Simulation summary

Ga2GeS (No. 122)
functional: optB88-vdW
remark: doubtful: the gap is so narrow that the bands may be inverted
reciprocal of the direction-averaged inverse hole effective mass: 0.051 m₀